Task: estimate the r2SCAN ΔSCF on r2SCAN+rVV10 geometries result for a surface Ru atom (bonded to 6 Al and 4 Ru, and to F of the adsorbate; 0.1 Å above the adsorbate-free surface's top heavy atom) beside reacted SiMe3F (split into C2H6FSi (on Ru) and CH3 (on Ru)) on bare RuAl (110) substrate (θ = 1.00 nm⁻²) (remark: its lab check passed, but had no case like this; its calibration, in a metal, may not carry over; other products may be lower).
Answer: Ru 3d5/2 binding energy (referenced to the Fermi level, calibrated to one measured line) 278.72 eV